Simulation summary

Crystal	Space group	Functional	E_form [eV atom⁻¹]
Ti-Cu-Al compound TiCuAl2	No. 123	r2SCAN meta-GGA	-0.41